{"formula": "RbTaOI3Br", "sg": "P1", "xc": "HSE06+D3(BJ)", "hole eff. mass (directional harmonic avg.) [m_0]": 0.784, "polycrystalline shear modulus in the Voigt-Reuss-Hill approximation [GPa]": 14.96, "isotropic Young's modulus in the Voigt–Reuss–Hill (VRH) scheme [GPa]": 36.03, "frequency of the highest optical mode at Γ in the computed cell [cm⁻¹]": 589.1, "mixing enthalpy with respect to C2 RbTaOBr₄ and C2 RbTaOI₄ [meV/atom]": 0.536, "Poisson's ratio (Voigt–Reuss–Hill average)": 0.204}
{"formula": "AlRhF₆", "sg": "R3̄", "xc": "vdW-DF", "remark": "doubtful", "hole eff. mass (directional harmonic avg.) [m_0]": 6.957}
{"formula": "Cs₂PbCl₂Br₂", "sg": "I4/mmm", "xc": "mBEEF", "hole eff. mass (directional harmonic avg.) [m_0]": 0.439}
{"formula": "Ba3B2Sn3O12", "sg": "P-62m", "xc": "r2SCAN", "remark": "doubtful", "hole eff. mass (directional harmonic avg.) [m_0]": 2.293}
{"formula": "Al₃Ga₂NPAs₃", "sg": "Cm", "xc": "HSE06", "hole eff. mass (directional harmonic avg.) [m_0]": 0.394, "mixing enthalpy with respect to Cm Ga₅NPAs₃ and Cm Al₅NPAs₃ [meV/atom]": 41.85}
{"formula": "InGa₂AlSb₄", "sg": "P3m1", "xc": "TASK", "hole eff. mass (directional harmonic avg.) [m_0]": 0.122}
{"formula": "MnHfBr₆", "sg": "R3̄", "xc": "HISS", "remark": "doubtful", "hole eff. mass (directional harmonic avg.) [m_0]": 0.968}
{"formula": "Ca₄CdTe₅", "sg": "I4/mmm", "xc": "PBEsol", "hole eff. mass (directional harmonic avg.) [m_0]": 0.379, "polycrystalline shear modulus in the Voigt-Reuss-Hill approximation [GPa]": 24.66, "isotropic Young's modulus in the Voigt–Reuss–Hill (VRH) scheme [GPa]": 62.00, "elastic constant C11 [GPa]": 74.42, "elastic constant C12 [GPa]": 35.27}